Computed values

Q: What does r2SCAN+rVV10 shifted to the HSE06 gap give for orthorhombic CaBr$_2$·H$_2$O (Pnma)?
A: The E$_{onset}$ (direct absorption, α = 1/μm) is 5.72 eV, the theoretical onset–gap separation (E$_{onset}$ − E$_{gap}$) is 0.14 eV, the E$_{onset}$ (direct absorption, α = 10/μm) is 6.30 eV, the α$_{dir}$(589 nm) is 0.00 per μm and the ideal PCE at 0.5 μm absorber thickness (direct transitions only) is 0.0 %.

Task: estimate the r2SCAN+rVV10 result for ErCo(CN)6·4H2O (Cmcm) (remark: 4f levels left out).
Answer: hydrostatic pressure coefficient of the energy gap 57.1 meV/GPa, theoretical volume deformation potential of the band gap a$_V$ -2.57 eV, theoretical direct-gap volume deformation potential a$_V$ -2.99 eV and incompressibility K 44.9 GPa

Task: estimate the r2SCAN+rVV10 shifted to the HSE06 gap result for monoclinic Pb$_2$SrI$_6$ (C2/m).
Answer: principal refractive index at 589 nm (axis inclined 37° to c) 2.36, refractive index n at 46° from [100] (λ = 589 nm) 2.40 and index of refraction along b at a wavelength of 589 nm 2.42

Task: estimate the r2SCAN result for PrPtF7 (P21/c).
Answer: hole effective mass at 2° from the a* axis 6.3 m0, hole effective mass along [010] 11 m0 and hole effective mass at 2° from the c axis 14 m0

Task: estimate the r2SCAN result for hexagonal Co$_6$YbGe$_6$ (P6/mmm).
Answer: Co-site μ$_{spin}$ magnitude (incl. SOC) 1.02 μ_B and net spin moment with SOC 0.06 μB per formula unit

Task: estimate the r2SCAN result for tetragonal Sn$_4$Ag$_3$CuSr$_2$ (P-4m2).
Answer: width of the energy range where the principal components of Re ε differ in sign 0.00 eV and interband ε$_2$ averaged over 800–2500 nm 24

Q: What does r2SCAN give for Hf2ZrGe (Cmcm)?
A: The Hf 5d PDOS at E$_F$ (states/eV/Hf atom) is 0.79, the Zr 4d PDOS at E$_F$ (states/eV/Zr atom) is 0.79, the Ge 4s PDOS at E$_F$ (states/eV/Ge atom) is 0.019 and the Ge 4p PDOS at E$_F$ (states/eV/Ge atom) is 0.13.

Task: estimate the r2SCAN result for Rh2ZrIn (Fm-3m).
Answer: In 5p PDOS per atom integrated over occupied states 2.3 and occupied In 5p band centre relative to E$_F$ -3.59 eV

Task: estimate the r2SCAN result for monoclinic NiZr$_2$GeSi (C2/m).
Answer: average QTAIM charge of Zr 1.44 e, average QTAIM charge of Ni -0.76 e, average QTAIM charge of Ge -0.75 e and average QTAIM charge of Si -1.37 e

Q: What does r2SCAN give for Ga-1212 GaCu$_2$EuSr$_2$O$_7$?
A: The E$_{form}$ is -2.24 eV atom⁻¹.

Task: estimate the r2SCAN+rVV10 result for BiInSn2Se5 (Cmc21).
Answer: electron effective mass m* 0.34 m0

Task: estimate the HSE06 result for tetragonal InCuSe$_2$ (I-42m).
Answer: theoretical E$_{gap}$ 2.11 eV
In the lab, InCuSe2 (chalcopyrite, I-42d) shows a band gap of 1.0 eV (298 K).

Task: estimate the r2SCAN result for monoclinic IrLaCa$_2$O$_6$ (P2$_1$/c).
Answer: K/G 2.52, longitudinal wave speed c$_L$ 5.65 km/s, v$_t$ 2.88 km/s, mean sound speed 3.22 km/s, Debye temperature 401 K and κ$_L$,min 1.1 W/(m K)

Task: estimate the r2SCAN result for Y4Ni2SnGe4 (C2/m).
Answer: mean Y Bader volume 16.0 Å^3, mean Ni Bader volume 15.8 Å^3, mean Sn Bader volume 30.6 Å^3 and mean Ge Bader volume 23.3 Å^3

Q: What does r2SCAN give for orthorhombic Sc$_3$Ge$_5$ (Fdd2)?
A: The d$_{NN}$(Ge–Ge) is 2.52 angstrom and the closest Sc–Ge contact distance is 2.79 angstrom.

Q: What does r2SCAN give for orthorhombic Ir$_5$Sr$_2$Si$_4$ (Fmmm)?
A: The DOS at the Fermi level is 0.39 per eV per atom.